First-principles data

HISS predicts that MgYScNi2 (I-4m2) (on the lattice of MgYScPt2) has a computed electronic band gap of 0.00 eV.
GGA-PBEsol predicts that MgYAlSi2 (P3m1) has a computed electronic band gap of 0.00 eV.